DFT results

ScRh₂Ag [P4/mmm, tetragonal]
functional: PET-OMat-S (machine-learned potential)
lowest optical-branch frequency at the BZ center (negative for an imaginary mode): 92.96 cm^-1

Mn₄Pd₃Fe [P4/mmm, tetragonal]
functional: PET-OMat-S (machine-learned potential)
lowest optical-branch frequency at the BZ center (negative for an imaginary mode): 71.14 cm^-1

KLi₂Sb [R-3m, rhombohedral]
functional: DFT-PBEsol
lowest optical-branch frequency at the BZ center (negative for an imaginary mode): 66.62 cm^-1

chalcopyrite zinc tin phosphide
functional: DFT-PBEsol
lowest optical-branch frequency at the BZ center (negative for an imaginary mode): 79.63 cm^-1